DFT results

- monoclinic Al1 Cd1 Ga1 S4 [P2], 2/2 superlattice: DFT-PBEsol (remark: doubtful) hole mass (harmonic mean over directions) 1.370 m_e
- tetragonal Li1 Rb1 S1 [P4/nmm]: DFT-PBEsol hole mass (harmonic mean over directions) 1.044 m_e
- ZrSnS3Te [P1], 1 + 1 superlattice: DFT-PBE (remark: doubtful) hole mass (harmonic mean over directions) 1.447 m_e
- monoclinic Cd2 Mg1 Se4 Zn1 [Pc], 2/2 superlattice: DFT-PBE hole mass (harmonic mean over directions) 0.300 m_e
- orthorhombic Ba1 O6 Sr1 Ti2 [Pmma], 2/2 superlattice: DFT-PBE (remark: doubtful) hole mass (harmonic mean over directions) 1.153 m_e
- HfSiO4 [Cmmm]: DFT-PBE hole mass (harmonic mean over directions) 1.661 m_e
- orthorhombic Al2 As1 Sb1 [Pca2$_{1}$], 2/2 superlattice: DFT-PBE hole mass (harmonic mean over directions) 0.232 m_e
- PbSnSTe [R3m]: mBJ hole mass (harmonic mean over directions) 0.153 m_e
- ceria (CeO$_{2}$) [Fm$\bar{3}$m]: DFT-PBE hole mass (harmonic mean over directions) 1.413 m_e
- rhombohedral LiNbO$_{3}$ [R3c]: DFT-PBE (remark: doubtful) hole mass (harmonic mean over directions) 1.908 m_e
- rhombohedral Al2 As1 P1 [R3m], 1/1 superlattice: LDA (VWN) hole mass (harmonic mean over directions) 0.272 m_e
- monoclinic Al1 Ga1 In4 N6 [Pm], 1/1 superlattice: PBE+D3 (remark: doubtful: the gap is so narrow that the bands may be inverted) hole mass (harmonic mean over directions) 0.097 m_e